First-principles data

Q: What does PET-MAD-S 1.6 (machine-learned potential) give for HfTiNb$_{8}$ in Cmmm (+4.5% biaxial strain in the (010) plane)?
A: The softest optical mode frequency at q = 0 (negative if unstable) is 36.86 cm⁻¹.

Q: What does DFT-HSE06 give for Ag$_{6}$AsPS$_{8}$ in Pm (-1.6% uniaxial strain along [100])?
A: The softest optical mode frequency at q = 0 (negative if unstable) is 28.04 cm⁻¹.